Computed values

Calculations on the La-Ag-Au-Ga compound LaAgAuGa2 in P4/nmm, No. 129 with r2SCAN+rVV10 yield a ΔHf of -0.56 eV per atom.